Computed values

Mg2MnNi2Ga (C2) by r2SCAN → K0 94 GPa